Simulation summary

ZnFr2F5 (P4/mmm), uniaxial [110] strain of +1% by r²SCAN => length of lattice vector a 6.611 Å, unit-cell edge length c 4.171 Å, volumetric mass density 5.524 g/cc, mean nearest-neighbor separation 2.234 Å, shortest center-to-vertex distance in the Fr coordination polyhedron 3.155 Å, maximum distance from Fr to its first-shell neighbors 3.305 Å
AlZnBO4 (I-4), +1.6% biaxial strain in (001), no Poisson relaxation by r2SCAN+D4 => strain energy E_s 5.654 meV/atom, ⟨σ_∥⟩ (tension positive) 5.551 GPa
AlZn2PN4 (I-4) by GGA-PBEsol => effective mass of electrons 0.35 m_e
SbAs3O4F4 (P1) by RS-DDH => calculated energy gap 5.9 eV
ordered HgSe0.6Te0.4 (R3m) by PET-OMAD-S (machine-learned potential) => isotropic shear modulus μ (Hill approximation) 12.10 GPa, E_VRH 33.34 GPa, elastic constant C11 66.86 GPa, elastic constant C12 36.59 GPa, elastic constant C13 31.90 GPa, elastic constant C33 73.58 GPa
SrPbO2 (P4mm) by rVV10 => V/N 19 Å^3/atom
Zr2GeC (R3m) by MACE-MPA-0 (machine-learned potential) => isotropic shear modulus μ (Hill approximation) 73.27 GPa, E_VRH 187.4 GPa, elastic constant C11 248.1 GPa, elastic constant C12 94.41 GPa, elastic constant C13 90.15 GPa, elastic constant C33 226.5 GPa
As2Se3 (P-3m1), at 4 GPa by HSE12s => calculated energy gap 0.6 eV; vs experiment: As2Se3 (amorphous) at ambient pressure: optical gap = 1.75 eV (approximate)
MgTi2O4 (Cmcm) by GFN1-xTB (tight binding) => mean density of states in a window of roughly ±0.4 eV centred on E_F 0.968 states/eV per atom, maximum phonon frequency at Γ (simulation cell) 572.6 1/cm
FeIr3 (P4/mmm), +3.6% biaxial strain in the (110) plane by LDA (VWN) => net magnetization 0.0 μ_B/atom
AlGa2ZnCa (I-4m2), +3% biaxial strain in (001), no Poisson relaxation by BLYP => mean density of states in a window of roughly ±0.2 eV centred on E_F 0.286 states/eV per atom, strain energy E_s 11.67 meV/atom, ⟨σ_∥⟩ (tension positive) 2.795 GPa
Al2Ag4TiHf (P-6m2), keeping the HfTiPd4Al2 lattice by BLYP => mean density of states in a window of roughly ±0.2 eV centred on E_F 0.554 states/eV per atom
GaZn2Y3 (P4/mmm) by HSEsol => V/N 22 Å^3/atom
W3Mo3SnGe (R3) by r2SCAN+SOC => V/N 16 Å^3/atom
In2ScYN4 (P4/mmm), +3.6% equibiaxial strain in (001) by optB86b-vdW => V/N 14 Å^3/atom
Mg2NaRbP2 (P4mm) by GGA-PBEsol => effective mass of electrons 0.19 m_e
SnAlSc (Cmcm) by r²SCAN => mean density of states in a window of roughly ±0.2 eV centred on E_F 0.379 states/eV per atom, intraband plasma frequency ω_p (isotropic average) 4.046 eV, directionally averaged resistivity–mean free path product 19.11 10⁻¹⁶ Ω m²
AlGa2BN4 (P3m1) by GGA-PBEsol => harmonic average of the effective mass of holes over crystal directions 0.613 m_e, isotropic shear modulus μ (Hill approximation) 75.52 GPa, E_VRH 202.7 GPa, elastic constant C11 296.5 GPa, elastic constant C12 198.2 GPa
Cs2AgRhCl6 (Fm-3m) by GGA-PBEsol => formation energy -1.2 eV/atom
Sr2OPo (P4/nmm) by PET-MAD-S 1.6 (machine-learned potential) => isotropic shear modulus μ (Hill approximation) 21.61 GPa, E_VRH 56.29 GPa, elastic constant C11 80.53 GPa, elastic constant C12 57.44 GPa, elastic constant C13 18.11 GPa, elastic constant C33 84.47 GPa
AgY2P2O (C2/m) by MACE-MPA-0 (machine-learned potential) (remark: without LO-TO splitting) => highest Γ-point phonon frequency 414 1/cm
AlScGe (I4/mmm) by LDA => mean density of states in a window of roughly ±0.2 eV centred on E_F 0.391 states/eV per atom
Zn2CoY3 (P4/mmm) by r²SCAN => net magnetization 0.1 μ_B/atom
ordered MgAs0.5P1.5 (C2) by TPSS => V/N 22 Å^3/atom
FrGe2F5 (I4/mmm) by MS0 => harmonic average of the effective mass of holes over crystal directions 0.536 m_e
Ta2RbNaS4 (P-3m1) by GGA-PBEsol => elastic Debye temperature θ_D 352.8 K
AuLaAs (I4_1md) by GGA-PBEsol => formation energy -1.0 eV/atom
Li6AsBi (P-6m2) by HSE => calculated energy gap 0.7 eV
In2Ni4Ti4SbP (I-4) by GGA-PBEsol => V/N 16 Å^3/atom
ZnSrB2O5 (C2) by SevenNet-0+D3(BJ) (machine-learned potential) => isotropic shear modulus μ (Hill approximation) 28.29 GPa, E_VRH 73.41 GPa, VRH Poisson's ratio 0.297, isotropic aggregate V_P 4.987 km s⁻¹, S-wave velocity of the polycrystalline material 2.678 km s⁻¹, elastic Debye temperature θ_D 389.9 K
BaCd2F6 (Immm) by OFR2 => effective mass of electrons 0.45 m_e
Hf2PS2 (R-3m) by r2SCAN+D3(BJ) => formation energy -1.7 eV/atom